Calculated properties

r2SCAN+U run on Li4PbCu3F12 (Im-3) finished: E_f = -2.52 eV atom⁻¹
r²SCAN run on Sc4FeIr3 (I4/mmm) finished: rigidity modulus = 73.1 GPa, tensile modulus = 189 GPa, Poisson ratio (ν) = 0.30, crystallographic density D_x = 10.2 g cm⁻³, incompressibility K = 154 GPa, universal elastic anisotropy index = 0.04
r²SCAN run on TiFe4Al (F-43m) finished: DOS at E_F = 0.40 per eV per atom
r²SCAN run on Sc4AgP (F-43m) finished: Sc 3d partial density of states at the Fermi level per eV per Sc atom = 1.05, Ag 4d partial density of states at the Fermi level per eV per Ag atom = 0.085, P 3p partial density of states at the Fermi level per eV per P atom = 0.074
r²SCAN run on NbVAl2 (I4/mmm) finished: free-carrier plasma frequency = 4.27 eV, √⟨v_F²⟩ = 4.94 ×10⁵ m/s, ρ_0 × λ = 14.3 ×10⁻¹⁶ Ω m², lowest free-carrier plasma energy = 3.31 eV, maximum plasma frequency = 5.73 eV, ρλ product along the best axis = 8.93 ×10⁻¹⁶ Ω m²
r²SCAN run on Rh3Ga4 (R-3m) finished: mean Bader effective charge Q_B of Rh = -0.77 e, mean Bader effective charge Q_B of Ga = 0.58 e
r²SCAN run on CsBiO3 (R-3) finished: mean Bader effective charge Q_B of Cs = 0.88 e, mean Bader effective charge Q_B of Bi = 2.53 e, mean Bader effective charge Q_B of O = -1.14 e
r2SCAN+rVV10 run on NaAgPuCl5 (C2/c) finished: energy above hull (E_hull) = 94 meV/atom, atomization energy per atom = 3.69 eV atom⁻¹, crystallographic density D_x = 4.15 g cm⁻³, formation energy with SOC = -1.853 eV atom⁻¹
r²SCAN run on Sc2Co3Ru (R-3m) finished: real part of the dielectric function at 633 nm = -2.3, Im(ε) at 633 nm = 25
r²SCAN run on MoPd2Ag (P4/mmm) finished: worst-axis ρ_0λ = 11.7 ×10⁻¹⁶ Ω m²
r²SCAN run on LaCO (C2/m) finished: valence-band hole effective mass at an angle of 26° to c = 0.83 m_0, hole effective mass at 26° from the a* axis = 5.2 m_0, m_h* along b = 9.5 m_0
r²SCAN run on Sr2ScPt4Ge3 (P-4m2) finished: second-order elastic constant C11 = 152 GPa, second-order elastic constant C12 = 60.2 GPa, second-order elastic constant C13 = 98.2 GPa, second-order elastic constant C33 = 159 GPa, second-order elastic constant C44 = 42.2 GPa, second-order elastic constant C66 = 17.9 GPa
r2SCAN+rVV10 run on KNa3U2Se6 (C2/m) finished: mean atomic volume = 27.1 Å3/atom
r²SCAN run on Zr2RuGa3 (P6_3/mmc) finished: average interband contribution to Im(ε) in the 800–2500 nm range = 34
r²SCAN run on MnNiSi (P-62m) finished: Mn 3d partial density of states at the Fermi level per eV per Mn atom = 0.30, Ni 3d partial density of states at the Fermi level per eV per Ni atom = 0.22, Si 3p partial density of states at the Fermi level per eV per Si atom = 0.14
r²SCAN run on MoNi (Cmcm) finished: mean Mo Bader volume = 14.2 Å^3, mean Ni Bader volume = 11.6 Å^3
r²SCAN run on Mn2Pd4InSn (R-3m) (remark: metallic, and in good metals electrons carry most of the heat) finished: ratio of bulk to shear moduli (K/G) = 3.80, longitudinal sound velocity v_L = 4.37 km/s, transverse sound velocity = 1.93 km/s, mean sound speed = 2.18 km/s, Debye temperature T_D = 256 K, κ_min = 0.71 W m⁻¹ K⁻¹
r2SCAN+U+rVV10 run on Rb3Mn2Br8 (R-3m) finished: DOS at E_F = 0.58 per eV per atom
r²SCAN run on TiPd3Cu (Cmcm) finished: mean Ti Bader volume = 9.3 Å^3, mean Pd Bader volume = 16.6 Å^3, mean Cu Bader volume = 12.0 Å^3
r²SCAN run on HfCrB4 (Pbam) finished: mean atomic volume = 8.9 Å3/atom
r2SCAN+rVV10 run on K3ScP2 (Ibam) finished: E_f = -0.83 eV atom⁻¹
r2SCAN+rVV10 run on BaAg2SnSe4 (I222) finished: second-order elastic constant C11 = 86.8 GPa, second-order elastic constant C12 = 38.6 GPa, second-order elastic constant C13 = 27.3 GPa, second-order elastic constant C22 = 47.0 GPa, second-order elastic constant C23 = 22.8 GPa, second-order elastic constant C33 = 46.2 GPa
r2SCAN+rVV10 run on Rb2MgZr2Se6 (C2/m) finished: m_h* along b = 0.41 m_0, hole effective mass along the a axis = 0.47 m_0, hole effective mass perpendicular to the ab plane = 19 m_0
r²SCAN run on Ca2Cu2Au (C2/m) finished: abs. cross section per particle volume (small sphere in water, 400–700 nm) = 29 μm²/μm³, abs. cross section per particle volume (small sphere in water, 700–1350 nm) = 6.1 μm²/μm³
r²SCAN run on TmCo6Ge6 (P6/mmm) finished: ε_2^inter(0.5 eV) = 70, ε_2^inter(0.75 eV) = 53, ε_2^inter(1 eV) = 39, ε_2^inter(1.25 eV) = 29, ε_2^inter(1.5 eV) = 24, ε_2^inter(2 eV) = 15
HSE06 run on Ba2FeF6 (Cmce) finished: calculated minimum direct band gap = 4.58 eV
r²SCAN run on cadmium telluride (R-3m) finished: r2SCAN-calculated gap in the absence of spin-orbit effects = 1.30 eV; vs observed: CdTe (F-43m): band gap 1.45 eV (298 K)
r2SCAN+SOC run on TiVRhIn (F-43m) finished: Ti orbital moment for magnetization along the a axis = 0.006 Bohr magnetons, V orbital moment for magnetization along the a axis = -0.010 Bohr magnetons, Rh orbital moment for magnetization along the a axis = -0.004 Bohr magnetons
r2SCAN+U+rVV10 run on KScCrCl6 (C2/c) finished: hole effective mass at 6 degrees from the crystallographic a direction = 32 m_0, m_h* along b = 37 m_0
r²SCAN run on ThRh2B2C (I4/mmm) finished: number of 2p electrons per boron atom in filled states = 2.3, mean energy of the filled boron 2p states measured from the Fermi level = -4.71 eV, number of 2p electrons per carbon atom in filled states = 3.3, mean energy of the filled carbon 2p states measured from the Fermi level = -4.41 eV
r2SCAN+rVV10 shifted to the HSE06 gap run on SrSn2Cl6·5H2O (C2/c) finished: long-wavelength refractive index = 1.84, high-frequency dielectric constant ε_∞ = 3.40, refractive index n (λ = 589 nm) = 1.89, Δn (long-wavelength limit) = 0.037, birefringence at 589 nm = 0.041, Abbe number V_d = 24
r2SCAN+U shifted to the HSE06 gap run on Cs2NaCoF6 (C2/m) finished: absorption threshold for vertical transitions at α = 1 μm⁻¹ = 4.40 eV, calculated E_onset − E_g = 0.35 eV, absorption threshold for vertical transitions at α = 10 μm⁻¹ = 5.18 eV, direct contribution to the absorption coefficient at 589 nm = 0.00 per μm, ideal solar cell efficiency for a 0.5 μm thick absorber with direct absorption only = 0.0 %